Simulation summary

- W at the Σ3 (111)[1-10] symmetric tilt grain boundary (coherent twin) in fcc Rh, substituting for Rh, 3.2 solute atoms per nm²: r2SCAN d_min(W-Rh) 2.66 Å, q_Bader(W solute) 1.16 e, additional expansion perpendicular to the boundary plane vs. the clean boundary 0.03 Å